DFT results

RhBe in Pm-3m
functional: HSE06 hybrid DFT
remark: not checked against measurements
product of bulk resistivity and electron mean free path, ρ₀λ, for constant mean free path: 6.23 ×10⁻¹⁶ Ω m²

CsK₂ in No. 194, r2SCAN-relaxed structure
functional: HSE06 hybrid DFT
product of bulk resistivity and electron mean free path for current along a, with constant mean free path: 38.8 ×10⁻¹⁶ Ω m²
product of bulk resistivity and electron mean free path for current along c, with constant mean free path: 34.8 ×10⁻¹⁶ Ω m²
resistivity-mean free path product ρλ in the constant-λ approximation (from the orientationally averaged conductivity): 37.4 ×10⁻¹⁶ Ω m²

CrB-type tantalum monoboride, after r2SCAN structural relaxation, unit cell with c < a < b
functional: r2SCAN + SOC
product of bulk resistivity and electron mean free path for current along a, with constant mean free path: 22.1 ×10⁻¹⁶ Ω m²
(ρ₀λ)_b, constant mean free path: 15.2 ×10⁻¹⁶ Ω m²
product of bulk resistivity and electron mean free path for current along c, with constant mean free path: 14.8 ×10⁻¹⁶ Ω m²
resistivity-mean free path product ρλ in the constant-λ approximation (from the orientationally averaged conductivity): 16.8 ×10⁻¹⁶ Ω m²

β-PdCu, r2SCAN-relaxed structure
functional: HSE06 hybrid DFT
product of bulk resistivity and electron mean free path, ρ₀λ, for constant mean free path: 12.4 ×10⁻¹⁶ Ω m²

TlMo₃Te₃ in No. 176, r2SCAN-relaxed structure
functional: r2SCAN + SOC
remark: without dispersion, so weakly bound layers or chains may lie too far apart; its Fermi surface is small, so slight doping could change this greatly
product of bulk resistivity and electron mean free path for current along a, with constant mean free path: 4240 ×10⁻¹⁶ Ω m²
product of bulk resistivity and electron mean free path for current along c, with constant mean free path: 58.9 ×10⁻¹⁶ Ω m²
resistivity-mean free path product ρλ in the constant-λ approximation (from the orientationally averaged conductivity): 172 ×10⁻¹⁶ Ω m²

δ-TaNi₃, r2SCAN-optimized geometry with lattice parameters a < c < b
functional: r2SCAN meta-GGA
product of bulk resistivity and electron mean free path for current along a, with constant mean free path: 12.0 ×10⁻¹⁶ Ω m²
(ρ₀λ)_b, constant mean free path: 10.1 ×10⁻¹⁶ Ω m²
product of bulk resistivity and electron mean free path for current along c, with constant mean free path: 25.0 ×10⁻¹⁶ Ω m²
resistivity-mean free path product ρλ in the constant-λ approximation (from the orientationally averaged conductivity): 13.5 ×10⁻¹⁶ Ω m²

β-TiCu₄, structure optimized with r2SCAN, axes chosen so that c > a > b
functional: LAK
product of bulk resistivity and electron mean free path for current along a, with constant mean free path: 17.6 ×10⁻¹⁶ Ω m²
(ρ₀λ)_b, constant mean free path: 11.8 ×10⁻¹⁶ Ω m²
product of bulk resistivity and electron mean free path for current along c, with constant mean free path: 21.7 ×10⁻¹⁶ Ω m²
resistivity-mean free path product ρλ in the constant-λ approximation (from the orientationally averaged conductivity): 16.0 ×10⁻¹⁶ Ω m²

L12 scandium trialuminide
functional: TASK
remark: not checked against measurements
product of bulk resistivity and electron mean free path, ρ₀λ, for constant mean free path: 13.5 ×10⁻¹⁶ Ω m²

C49 HfSi2 in Cmcm
functional: r2SCAN + SOC
remark: not checked against measurements
product of bulk resistivity and electron mean free path for current along a, with constant mean free path: 20.4 ×10⁻¹⁶ Ω m²
(ρ₀λ)_b, constant mean free path: 41.4 ×10⁻¹⁶ Ω m²
product of bulk resistivity and electron mean free path for current along c, with constant mean free path: 16.6 ×10⁻¹⁶ Ω m²
(ρ₀λ)_avg, average over transport directions, constant mean free path: 22.5 ×10⁻¹⁶ Ω m²

BaGaGe in No. 194, r2SCAN-relaxed structure
functional: DFT (PBEsol)
product of bulk resistivity and electron mean free path for current along a, with constant mean free path: 20.4 ×10⁻¹⁶ Ω m²
product of bulk resistivity and electron mean free path for current along c, with constant mean free path: 27.9 ×10⁻¹⁶ Ω m²
resistivity-mean free path product ρλ in the constant-λ approximation (from the orientationally averaged conductivity): 22.4 ×10⁻¹⁶ Ω m²

CaRh₃B₂ in No. 191, r2SCAN-relaxed structure
functional: r2SCAN meta-GGA
product of bulk resistivity and electron mean free path for current along a, with constant mean free path: 28.1 ×10⁻¹⁶ Ω m²
product of bulk resistivity and electron mean free path for current along c, with constant mean free path: 16.6 ×10⁻¹⁶ Ω m²
resistivity-mean free path product ρλ in the constant-λ approximation (from the orientationally averaged conductivity): 22.8 ×10⁻¹⁶ Ω m²

Pd₃As in No. 82, r2SCAN-relaxed structure
functional: r2SCAN + SOC
product of bulk resistivity and electron mean free path for current along a, with constant mean free path: 34.2 ×10⁻¹⁶ Ω m²
product of bulk resistivity and electron mean free path for current along c, with constant mean free path: 16.2 ×10⁻¹⁶ Ω m²
resistivity-mean free path product ρλ in the constant-λ approximation (from the orientationally averaged conductivity): 25.0 ×10⁻¹⁶ Ω m²

LiCo₆Ge₆ in No. 191, r2SCAN-relaxed structure
functional: r2SCAN + SOC
product of bulk resistivity and electron mean free path for current along a, with constant mean free path: 41.7 ×10⁻¹⁶ Ω m²
product of bulk resistivity and electron mean free path for current along c, with constant mean free path: 6.79 ×10⁻¹⁶ Ω m²
resistivity-mean free path product ρλ in the constant-λ approximation (from the orientationally averaged conductivity): 15.4 ×10⁻¹⁶ Ω m²

La2Ni3 in Cmce, r2SCAN structure, axes a < c < b
functional: DFT (PBEsol)
product of bulk resistivity and electron mean free path for current along a, with constant mean free path: 16.3 ×10⁻¹⁶ Ω m²
(ρ₀λ)_b, constant mean free path: 17.4 ×10⁻¹⁶ Ω m²
product of bulk resistivity and electron mean free path for current along c, with constant mean free path: 16.7 ×10⁻¹⁶ Ω m²
resistivity-mean free path product ρλ in the constant-λ approximation (from the orientationally averaged conductivity): 16.8 ×10⁻¹⁶ Ω m²

Ti2InC in P63/mmc
functional: r2SCAN + SOC
remark: not checked against measurements
product of bulk resistivity and electron mean free path for current along a, with constant mean free path: 14.5 ×10⁻¹⁶ Ω m²
product of bulk resistivity and electron mean free path for current along c, with constant mean free path: 78.5 ×10⁻¹⁶ Ω m²
(ρ₀λ)_avg, average over transport directions, constant mean free path: 19.9 ×10⁻¹⁶ Ω m²

D022 VNi3 in I4/mmm
functional: r2SCAN + SOC
remark: not checked against measurements
product of bulk resistivity and electron mean free path for current along a, with constant mean free path: 12.4 ×10⁻¹⁶ Ω m²
product of bulk resistivity and electron mean free path for current along c, with constant mean free path: 11.4 ×10⁻¹⁶ Ω m²
(ρ₀λ)_avg, average over transport directions, constant mean free path: 12.1 ×10⁻¹⁶ Ω m²

YNiC₂ in No. 38, structure optimized with r2SCAN, axes chosen so that c > b > a
functional: r2SCAN meta-GGA
remark: the lattice has imaginary phonons at 295 K in one or more functionals
product of bulk resistivity and electron mean free path for current along a, with constant mean free path: 10.3 ×10⁻¹⁶ Ω m²
(ρ₀λ)_b, constant mean free path: 34.2 ×10⁻¹⁶ Ω m²
product of bulk resistivity and electron mean free path for current along c, with constant mean free path: 62.6 ×10⁻¹⁶ Ω m²
resistivity-mean free path product ρλ in the constant-λ approximation (from the orientationally averaged conductivity): 21.0 ×10⁻¹⁶ Ω m²

face-centered tetragonal indium metal, r2SCAN-relaxed structure
functional: DFT (PBEsol)
product of bulk resistivity and electron mean free path for current along a, with constant mean free path: 7.48 ×10⁻¹⁶ Ω m²
product of bulk resistivity and electron mean free path for current along c, with constant mean free path: 7.34 ×10⁻¹⁶ Ω m²
resistivity-mean free path product ρλ in the constant-λ approximation (from the orientationally averaged conductivity): 7.43 ×10⁻¹⁶ Ω m²

ditungsten nitride in No. 141
functional: LAK
remark: not checked against measurements; the lattice has imaginary phonons at 295 K in one or more functionals
product of bulk resistivity and electron mean free path for current along a, with constant mean free path: 8.28 ×10⁻¹⁶ Ω m²
product of bulk resistivity and electron mean free path for current along c, with constant mean free path: 10.7 ×10⁻¹⁶ Ω m²
(ρ₀λ)_avg, average over transport directions, constant mean free path: 8.94 ×10⁻¹⁶ Ω m²

Li₂PdIn in No. 216
functional: TASK
remark: not checked against measurements
product of bulk resistivity and electron mean free path, ρ₀λ, for constant mean free path: 9.14 ×10⁻¹⁶ Ω m²

HfBe₅ in No. 191, r2SCAN-relaxed structure
functional: LAK
product of bulk resistivity and electron mean free path for current along a, with constant mean free path: 16.5 ×10⁻¹⁶ Ω m²
product of bulk resistivity and electron mean free path for current along c, with constant mean free path: 21.9 ×10⁻¹⁶ Ω m²
resistivity-mean free path product ρλ in the constant-λ approximation (from the orientationally averaged conductivity): 18.0 ×10⁻¹⁶ Ω m²

Nb in Im-3m
functional: RPBE
remark: not checked against measurements; the phonons aren't converged
product of bulk resistivity and electron mean free path, ρ₀λ, for constant mean free path: 4.02 ×10⁻¹⁶ Ω m²

La2H5 in I41/amd, r2SCAN structure
functional: r2SCAN + SOC
product of bulk resistivity and electron mean free path for current along a, with constant mean free path: 51.2 ×10⁻¹⁶ Ω m²
product of bulk resistivity and electron mean free path for current along c, with constant mean free path: 27.5 ×10⁻¹⁶ Ω m²
resistivity-mean free path product ρλ in the constant-λ approximation (from the orientationally averaged conductivity): 39.8 ×10⁻¹⁶ Ω m²

transjordanite (dinickel phosphide), r2SCAN-relaxed structure
functional: HSE06 hybrid DFT
product of bulk resistivity and electron mean free path for current along a, with constant mean free path: 13.3 ×10⁻¹⁶ Ω m²
product of bulk resistivity and electron mean free path for current along c, with constant mean free path: 15.6 ×10⁻¹⁶ Ω m²
resistivity-mean free path product ρλ in the constant-λ approximation (from the orientationally averaged conductivity): 14.0 ×10⁻¹⁶ Ω m²

LuNiC₂ in No. 38, structure optimized with r2SCAN, axes chosen so that c > b > a
functional: DFT (PBEsol)
remark: the lattice has imaginary phonons at 295 K in one or more functionals
product of bulk resistivity and electron mean free path for current along a, with constant mean free path: 10.1 ×10⁻¹⁶ Ω m²
(ρ₀λ)_b, constant mean free path: 36.6 ×10⁻¹⁶ Ω m²
product of bulk resistivity and electron mean free path for current along c, with constant mean free path: 55.5 ×10⁻¹⁶ Ω m²
resistivity-mean free path product ρλ in the constant-λ approximation (from the orientationally averaged conductivity): 20.7 ×10⁻¹⁶ Ω m²

BaZn5 in Cmcm, r2SCAN structure, axes c < b < a
functional: r2SCAN + SOC
product of bulk resistivity and electron mean free path for current along a, with constant mean free path: 25.3 ×10⁻¹⁶ Ω m²
(ρ₀λ)_b, constant mean free path: 20.2 ×10⁻¹⁶ Ω m²
product of bulk resistivity and electron mean free path for current along c, with constant mean free path: 15.4 ×10⁻¹⁶ Ω m²
resistivity-mean free path product ρλ in the constant-λ approximation (from the orientationally averaged conductivity): 19.5 ×10⁻¹⁶ Ω m²

La₂Ir₃Ge₅ in No. 72, after r2SCAN structural relaxation, unit cell with c < a < b
functional: HSE06 hybrid DFT
product of bulk resistivity and electron mean free path for current along a, with constant mean free path: 37.7 ×10⁻¹⁶ Ω m²
(ρ₀λ)_b, constant mean free path: 31.9 ×10⁻¹⁶ Ω m²
product of bulk resistivity and electron mean free path for current along c, with constant mean free path: 31.6 ×10⁻¹⁶ Ω m²
resistivity-mean free path product ρλ in the constant-λ approximation (from the orientationally averaged conductivity): 33.5 ×10⁻¹⁶ Ω m²

CaGa₂Al₂ in No. 139, r2SCAN-relaxed structure
functional: HSE06 hybrid DFT
product of bulk resistivity and electron mean free path for current along a, with constant mean free path: 15.2 ×10⁻¹⁶ Ω m²
product of bulk resistivity and electron mean free path for current along c, with constant mean free path: 32.6 ×10⁻¹⁶ Ω m²
resistivity-mean free path product ρλ in the constant-λ approximation (from the orientationally averaged conductivity): 18.5 ×10⁻¹⁶ Ω m²

palladium monoselenide in No. 84, r2SCAN-relaxed structure
functional: DFT (PBEsol)
remark: its Fermi surface is small, so slight doping could change this greatly; it has a gap, or nearly one, in some functional, so may be no metal
product of bulk resistivity and electron mean free path for current along a, with constant mean free path: 269 ×10⁻¹⁶ Ω m²
product of bulk resistivity and electron mean free path for current along c, with constant mean free path: 244 ×10⁻¹⁶ Ω m²
resistivity-mean free path product ρλ in the constant-λ approximation (from the orientationally averaged conductivity): 260 ×10⁻¹⁶ Ω m²

LiMgAuSn in No. 216, r2SCAN-relaxed structure
functional: r2SCAN meta-GGA
remark: the lattice has imaginary phonons at 295 K in one or more functionals
product of bulk resistivity and electron mean free path, ρ₀λ, for constant mean free path: 31.5 ×10⁻¹⁶ Ω m²

B2 YAu, r2SCAN-relaxed structure
functional: r2SCAN meta-GGA
product of bulk resistivity and electron mean free path, ρ₀λ, for constant mean free path: 12.1 ×10⁻¹⁶ Ω m²

elemental tantalum in No. 229
functional: LAK
remark: not checked against measurements
product of bulk resistivity and electron mean free path, ρ₀λ, for constant mean free path: 4.54 ×10⁻¹⁶ Ω m²